trigonal ordered Hf0.5Ti0.5As0.5Sb0.5 (space group P3m1, trigonal) (P3m1 atomic arrangement with 25% mixed pairs) was studied in r2SCAN, where its density of states within about 0.4 eV of the Fermi level equals 0.571 states/eV per atom and its energy relative to the P63mc order equals -61.27 meV/atom.